gas-phase reaction MoO2Br2 + cyclo[OSiH2OSiH2OSiH2] → MoO2(OSiH2OSiH2OSiH2Br)Br, second reactant: a molecular model of a siloxane ring of three Si; surface modeled: silica / ωB97X-D3(BJ) / entropy change of the reaction at 298 K and 1 bar -157.9 J/(mol K) / change in zero-point energy on reaction 1.9 kJ/mol
SiO2(101) surface in the α-cristobalite phase with a silanol number of 4.9 OH/nm² (single silanols), etch step (*O)3Ti(OH) + HCl(g) → (*O)3TiCl + H2O(g) (HCl replacing OH; Ti in place of the reacting Si atom), computational cell spanning 1.63 nm² in the surface plane / r2SCAN+rVV10 / ZPE(adsorbed reactant state) − ZPE(separated reactants) 0.06 eV / ZPE correction to the reaction energy (separated reactants → separated products) 0.06 eV
native oxide of molybdenum, modeled as amorphous MoO3 with 4.1 OH per nm², reaction MoCp2H2 → MoH(C5H5)2* + H* (MoCp2H2 = bis(cyclopentadienyl)dihydridomolybdenum), cell footprint 1.46 nm² / HSE06-D3(BJ)//r2SCAN+rVV10 (remark: not checked against measurements; one patch of a glass that a learned potential made) / energy of the adsorbed products relative to the separated reactants -0.96 eV
MgO, substitutional vanadium on the Mg site, Δμi = 0 for all elements, relative to the elemental phases / r2SCAN with HSE06 band edges (remark: not checked against measurements) / E_form (EF at midgap) 1.08 eV / thermodynamically stable charge state at EF = E_VBM + Eg/2 1 e